Calculated properties

Compound & Space group & Method & Remark & Energy of mixing from Ti2Ge and Ti2Pb in the P63/mmc structure [meV/atom] \\
\hline
Ti8Pb3Ge & Imm2 & vdW-DF3-opt2 & doubtful: it includes the strain energy of another functional's geometry & 13.70 \\
Ti4PbGe & No. 187 & AM05 & doubtful: it includes the strain energy of another functional's geometry & 54.26 \\